crystal; symmetry; theory; remark; max. atomic moment [μ_B]; magnetization [T]; ferromagnetic stabilization energy relative to the lowest competing magnetic order [meV per magnetic atom]
VF4; P21/c; r²SCAN+rVV10; -; 0.74; 0.00; -7
europium molybdate; C2/c; r²SCAN+U; the magnetic order is undecided; 5.97; 0.59; 0.0